DFT results

Task: estimate the harmonic transition-state theory on r2SCAN+rVV10//rev-vdW-DF2 result for H<sub>2</sub>O(a) + Br(a) → HBr(a) + OH(a) on Mo<sub>3</sub>Si(110) (Si-terminated) (remark: the same calculation in rev-vdW-DF2 missed its lab check on barriers).
Answer: log10 k<sub>fwd</sub> (s⁻¹ per site, unit coverages) at 200 °C 5.8, log10 k<sub>fwd</sub> (s⁻¹ per site, unit coverages) at 300 °C 7.0, log10 k<sub>fwd</sub> (s⁻¹ per site, unit coverages) at 400 °C 7.8 and common logarithm of the rate constant of the back reaction in s⁻¹ per site, at 300 °C and unit coverages 11.9

Q: What does harmonic transition-state theory on rev-vdW-DF2 give for CH<sub>2</sub>NC(CH<sub>3</sub>)NC* → CHNC(CH<sub>3</sub>)NC* + H* on Ir(111) (remark: this method missed its lab check on barriers)?
A: The log10(k<sub>f</sub>/s⁻¹) at 200 °C is 9.3, the log10(k<sub>f</sub>/s⁻¹) at 300 °C is 10.0, the log10(k<sub>f</sub>/s⁻¹) at 400 °C is 10.5 and the common logarithm of the rate constant of the back reaction in s⁻¹ per site, at 300 °C and unit coverages is 7.3.

Task: estimate the harmonic transition-state theory on optB88-vdW//rev-vdW-DF2 result for the reaction Mo(N(CH3)2)2* → Mo(CH3NCH2)(N(CH3)2)* + H* on Mo(110) (remark: the same calculation in rev-vdW-DF2 missed its lab check on barriers).
Answer: log10(k<sub>f</sub>/s⁻¹) at 200 °C 4.1, log10(k<sub>f</sub>/s⁻¹) at 300 °C 5.6, log10(k<sub>f</sub>/s⁻¹) at 400 °C 6.6 and common logarithm of the rate constant of the back reaction in s⁻¹ per site, at 300 °C and unit coverages -0.9

Q: What does harmonic transition-state theory on rev-vdW-DF2 give for loss of one Cl atom from adsorbed Ti(CH<sub>3</sub>)Cl<sub>2</sub> to the surface, forming Ti(CH<sub>3</sub>)Cl* and Cl*, on Si-terminated TiSi<sub>2</sub> (C54) (111) (remark: this method missed its lab check on barriers; a pose that displaces a surface atom is lower)?
A: The log10(k<sub>f</sub>/s⁻¹) at 200 °C is 9.8, the log10(k<sub>f</sub>/s⁻¹) at 300 °C is 10.4 and the log10(k<sub>f</sub>/s⁻¹) at 400 °C is 10.8.

Task: estimate the harmonic transition-state theory on r2SCAN+rVV10//rev-vdW-DF2 result for Ru–ring bond cleavage in Ru(cyclo[CCH<sub>2</sub>CH<sub>2</sub>CHCHCH<sub>2</sub>CH<sub>2</sub>CH])(CO)<sub>3</sub>* on Ru(0001) to give adsorbed Ru(CO)<sub>3</sub> and adsorbed cyclo[CCH<sub>2</sub>CH<sub>2</sub>CHCHCH<sub>2</sub>CH<sub>2</sub>CH] (remark: the same calculation in rev-vdW-DF2 missed its lab check on barriers; a ligand is bound by another atom than usual; the saddle is mainly another motion than the bond's breaking).
Answer: log10(k<sub>f</sub>/s⁻¹) at 200 °C 11.7, log10(k<sub>f</sub>/s⁻¹) at 300 °C 11.8 and log10(k<sub>f</sub>/s⁻¹) at 400 °C 11.9

Q: What does harmonic transition-state theory on rev-vdW-DF2 give for Ti(HBr)(NH)Br<sub>2</sub>(ads) → Ti(NH)Br<sub>2</sub>(ads) + HBr(ads) on mixed-terminated (N/Ti) TiN(100) (remark: this method missed its lab check on barriers; freeing the products takes more than this barrier; a reactant or product has no intact minimum)?
A: The log10(k<sub>f</sub>/s⁻¹) at 200 °C is 11.6, the log10(k<sub>f</sub>/s⁻¹) at 300 °C is 11.8 and the log10(k<sub>f</sub>/s⁻¹) at 400 °C is 12.0.

Task: estimate the harmonic transition-state theory on r2SCAN+rVV10//rev-vdW-DF2 result for breakdown of CH<sub>3</sub>NH<sub>2</sub> already adsorbed on Al-terminated θ-CuAl<sub>2</sub>(001) into co-products CH<sub>3</sub>* and NH<sub>2</sub>* (remark: the same calculation in rev-vdW-DF2 missed its lab check on barriers).
Answer: log10(k<sub>f</sub>/s⁻¹) at 200 °C -8.1, log10(k<sub>f</sub>/s⁻¹) at 300 °C -4.3, log10(k<sub>f</sub>/s⁻¹) at 400 °C -1.7, common logarithm of the rate constant of the back reaction in s⁻¹ per site, at 300 °C and unit coverages -16.1 and log10 γ at 300 °C, γ = reaction probability per gas-surface collision -10.7

Task: estimate the harmonic transition-state theory on rev-vdW-DF2 result for SiF<sub>2</sub>CH<sub>3</sub>* → CH<sub>3</sub>* + SiF<sub>2</sub>* on the Si-terminated (10-11) surface of hexagonal MoSi<sub>2</sub> (remark: this method missed its lab check on barriers).
Answer: log10(k<sub>f</sub>/s⁻¹) at 200 °C 7.1, log10(k<sub>f</sub>/s⁻¹) at 300 °C 7.9, log10(k<sub>f</sub>/s⁻¹) at 400 °C 8.5 and common logarithm of the rate constant of the back reaction in s⁻¹ per site, at 300 °C and unit coverages 4.7

Q: What does harmonic transition-state theory on RPBE//rev-vdW-DF2 give for AlH(N(CH<sub>3</sub>)<sub>2</sub>)* → Al(N(CH<sub>3</sub>)<sub>2</sub>)* + H* on W(110)?
A: The log10(k<sub>f</sub>/s⁻¹) at 200 °C is 12.7, the log10(k<sub>f</sub>/s⁻¹) at 300 °C is 12.8, the log10(k<sub>f</sub>/s⁻¹) at 400 °C is 12.9 and the common logarithm of the rate constant of the back reaction in s⁻¹ per site, at 300 °C and unit coverages is 10.1.

Task: estimate the harmonic transition-state theory on RPBE//rev-vdW-DF2 result for Cl* + Si<sub>2</sub>H<sub>6</sub>* → HCl* + SiH<sub>3</sub>SiH<sub>2</sub>* on Si-terminated tetragonal WSi<sub>2</sub>(112) (remark: a lower path, on which other bonds change too, may exist).
Answer: log10 k<sub>fwd</sub> (s⁻¹ per site, unit coverages) at 200 °C -4.7, log10 k<sub>fwd</sub> (s⁻¹ per site, unit coverages) at 300 °C -1.8, log10 k<sub>fwd</sub> (s⁻¹ per site, unit coverages) at 400 °C 0.3 and common logarithm of the rate constant of the back reaction in s⁻¹ per site, at 300 °C and unit coverages 2.7

Task: estimate the harmonic transition-state theory on r2SCAN+rVV10//rev-vdW-DF2 result for the reaction Si2H6* + Cl* → SiH3SiH2* + HCl* on Si-terminated MnP-type RhSi(011) (axes b < a < c) (remark: the same calculation in rev-vdW-DF2 missed its lab check on barriers; a lower minimum lies just before the saddle; further bonds break past the saddle).
Answer: log10 k<sub>fwd</sub> (s⁻¹ per site, unit coverages) at 200 °C 1.3, log10 k<sub>fwd</sub> (s⁻¹ per site, unit coverages) at 300 °C 3.3 and log10 k<sub>fwd</sub> (s⁻¹ per site, unit coverages) at 400 °C 4.8

Q: What does harmonic transition-state theory on r2SCAN+rVV10//rev-vdW-DF2 give for CH<sub>3</sub>C(CH)OH* → CH<sub>2</sub>C(CH)OH* + H* on Pt(111) (remark: the same calculation in rev-vdW-DF2 missed its lab check on barriers)?
A: The log10(k<sub>f</sub>/s⁻¹) at 200 °C is 5.0, the log10(k<sub>f</sub>/s⁻¹) at 300 °C is 6.4, the log10(k<sub>f</sub>/s⁻¹) at 400 °C is 7.3 and the common logarithm of the rate constant of the back reaction in s⁻¹ per site, at 300 °C and unit coverages is 4.4.

Q: What does harmonic transition-state theory on rev-vdW-DF2 give for the reaction Rh(acac)(CO)2* + O* → Rh(acac)(CO)* + CO2* on Rh(111) (acac: acetylacetonate) (remark: this method missed its lab check on barriers; the saddle is only one stage's, and another may be higher; DFT didn't follow the whole path)?
A: The log10 k<sub>fwd</sub> (s⁻¹ per site, unit coverages) at 200 °C is 0.0, the log10 k<sub>fwd</sub> (s⁻¹ per site, unit coverages) at 300 °C is 2.3, the log10 k<sub>fwd</sub> (s⁻¹ per site, unit coverages) at 400 °C is 3.9 and the common logarithm of the rate constant of the back reaction in s⁻¹ per site, at 300 °C and unit coverages is 7.4.

Q: What does harmonic transition-state theory on r2SCAN+rVV10//rev-vdW-DF2 give for the reaction Ni(dmap)* + O* → Ni(CH3N(CH2)CH2CH(CH3)O)* + OH* on Ni(111) (dmap: 1-dimethylamino-2-propoxide) (remark: the same calculation in rev-vdW-DF2 missed its lab check on barriers)?
A: The log10 k<sub>fwd</sub> (s⁻¹ per site, unit coverages) at 200 °C is -0.8, the log10 k<sub>fwd</sub> (s⁻¹ per site, unit coverages) at 300 °C is 1.7, the log10 k<sub>fwd</sub> (s⁻¹ per site, unit coverages) at 400 °C is 3.4 and the common logarithm of the rate constant of the back reaction in s⁻¹ per site, at 300 °C and unit coverages is 2.3.

Task: estimate the harmonic transition-state theory on rev-vdW-DF2 result for the reaction SiO* → O* + Si* on Si-terminated TaSi2(10-12) (remark: this method missed its lab check on barriers).
Answer: log10(k<sub>f</sub>/s⁻¹) at 200 °C 8.4, log10(k<sub>f</sub>/s⁻¹) at 300 °C 9.2, log10(k<sub>f</sub>/s⁻¹) at 400 °C 9.7 and log10 γ at 300 °C, γ = reaction probability per gas-surface collision 0.0

Task: estimate the harmonic transition-state theory on rev-vdW-DF2 result for the reaction Al(CH3CH(CH2)CH3)2Cl* → Al(CH3CH(CH2)CH3)2* + Cl* on Al/Sc-terminated Al3Sc(111) (remark: this method missed its lab check on barriers; no saddle, as the path falls straight to the products).
Answer: log10(k<sub>f</sub>/s⁻¹) at 200 °C 10.8, log10(k<sub>f</sub>/s⁻¹) at 300 °C 11.1, log10(k<sub>f</sub>/s⁻¹) at 400 °C 11.3, common logarithm of the rate constant of the back reaction in s⁻¹ per site, at 300 °C and unit coverages 9.8 and log10 γ at 300 °C, γ = reaction probability per gas-surface collision 0.0

Task: estimate the harmonic transition-state theory on optB88-vdW//rev-vdW-DF2 result for CH<sub>2</sub>C(O)CHCC(a) → CCCHCO(a) + CH<sub>2</sub>(a) at the Si-terminated CoSi<sub>2</sub>(111) surface (remark: the same calculation in rev-vdW-DF2 missed its lab check on barriers).
Answer: log10(k<sub>f</sub>/s⁻¹) at 200 °C -0.6, log10(k<sub>f</sub>/s⁻¹) at 300 °C 1.8, log10(k<sub>f</sub>/s⁻¹) at 400 °C 3.6 and common logarithm of the rate constant of the back reaction in s⁻¹ per site, at 300 °C and unit coverages 7.4

Task: estimate the harmonic transition-state theory on rev-vdW-DF2 result for the reaction CuI* + SiH3* → Cu* + SiH3I* on Cu(111) (remark: this method missed its lab check on barriers).
Answer: log10 k<sub>fwd</sub> (s⁻¹ per site, unit coverages) at 200 °C 1.3, log10 k<sub>fwd</sub> (s⁻¹ per site, unit coverages) at 300 °C 3.1, log10 k<sub>fwd</sub> (s⁻¹ per site, unit coverages) at 400 °C 4.4 and common logarithm of the rate constant of the back reaction in s⁻¹ per site, at 300 °C and unit coverages 12.3

Task: estimate the harmonic transition-state theory on RPBE//rev-vdW-DF2 result for the reaction SiCl<sub>3</sub>(a) → SiCl<sub>2</sub>(a) + Cl(a) on IrSi(011), Si termination, b < a < c axis convention.
Answer: log10(k<sub>f</sub>/s⁻¹) at 200 °C 12.1, log10(k<sub>f</sub>/s⁻¹) at 300 °C 12.2, log10(k<sub>f</sub>/s⁻¹) at 400 °C 12.3 and common logarithm of the rate constant of the back reaction in s⁻¹ per site, at 300 °C and unit coverages 5.5

Q: What does harmonic transition-state theory on rev-vdW-DF2 give for the reaction Ni(CO)* → Ni* + CO* on Ni/Si-terminated NiSi(111) precovered with 13.0 Si per nm² (periodic surface cell of 1.16 square nanometres) (remark: this method missed its lab check on clean surfaces' barriers; only an estimate, as no saddle converged)?
A: The log10(k<sub>f</sub>/s⁻¹) at 200 °C is -4.0, the log10(k<sub>f</sub>/s⁻¹) at 300 °C is -1.1, the log10(k<sub>f</sub>/s⁻¹) at 400 °C is 0.8 and the common logarithm of the rate constant of the back reaction in s⁻¹ per site, at 300 °C and unit coverages is 8.4.

Task: estimate the harmonic transition-state theory on rev-vdW-DF2 result for SiF<sub>3</sub>N(CH<sub>3</sub>)<sub>2</sub>(ads) → N(CH<sub>3</sub>)<sub>2</sub>(ads) + SiF<sub>3</sub>(ads) on δ-Ni<sub>2</sub>Si(100) with Ni termination, axes b < a < c (remark: this method missed its lab check on barriers; DFT didn't follow the whole path).
Answer: log10(k<sub>f</sub>/s⁻¹) at 200 °C 3.1, log10(k<sub>f</sub>/s⁻¹) at 300 °C 4.7, log10(k<sub>f</sub>/s⁻¹) at 400 °C 5.8, common logarithm of the rate constant of the back reaction in s⁻¹ per site, at 300 °C and unit coverages 3.4 and log10 γ at 300 °C, γ = reaction probability per gas-surface collision -4.3

Task: estimate the harmonic transition-state theory on r2SCAN+rVV10//rev-vdW-DF2 result for the reaction Co(tmeda)* → Co(CH3N(CH2)CH2CH2N(CH3)CH3)* + H* on Co/Si-terminated CoSi(100) (tmeda: tetramethylethylenediamine) (remark: the same calculation in rev-vdW-DF2 missed its lab check on barriers; the slab's lower magnetic state isn't used).
Answer: log10(k<sub>f</sub>/s⁻¹) at 200 °C 8.6, log10(k<sub>f</sub>/s⁻¹) at 300 °C 9.2, log10(k<sub>f</sub>/s⁻¹) at 400 °C 9.7 and common logarithm of the rate constant of the back reaction in s⁻¹ per site, at 300 °C and unit coverages 6.9

Q: What does harmonic transition-state theory on rev-vdW-DF2 give for CH<sub>3</sub>C(C)CH<sub>2</sub>* → CH<sub>3</sub>C(C)CH* + H* on Al/Co-terminated CoAl(110) (remark: this method missed its lab check on barriers)?
A: The log10(k<sub>f</sub>/s⁻¹) at 200 °C is 5.7, the log10(k<sub>f</sub>/s⁻¹) at 300 °C is 7.0, the log10(k<sub>f</sub>/s⁻¹) at 400 °C is 7.9 and the common logarithm of the rate constant of the back reaction in s⁻¹ per site, at 300 °C and unit coverages is 5.2.

Q: What does harmonic transition-state theory on rev-vdW-DF2 give for CH<sub>3</sub>CH(CH<sub>3</sub>)O ligand loss from Al(CH<sub>3</sub>CH(CH<sub>3</sub>)O)Cl* to give AlCl* and CH<sub>3</sub>CH(CH<sub>3</sub>)O* on the Al-terminated γ-TiAl(110) surface (remark: this method missed its lab check on barriers)?
A: The log10(k<sub>f</sub>/s⁻¹) at 200 °C is 6.0, the log10(k<sub>f</sub>/s⁻¹) at 300 °C is 7.1, the log10(k<sub>f</sub>/s⁻¹) at 400 °C is 7.9 and the common logarithm of the rate constant of the back reaction in s⁻¹ per site, at 300 °C and unit coverages is 9.8.